Q: What does PET-MAD-S 1.6 (machine-learned potential) give for Cd7S2Se5 (space group Immm, orthorhombic) (Immm order with 29% unlike pairs)?
A: The ΔE relative to the Immm ordered structure (48% unlike pairs) is -0.613 meV/atom.